1. P6/mmm TaB2(10-11) on Fd-3m YNi2(111): r2SCAN+rVV10 (remark: the work of separation and contact potential missed their lab checks) contact potential 0.99 eV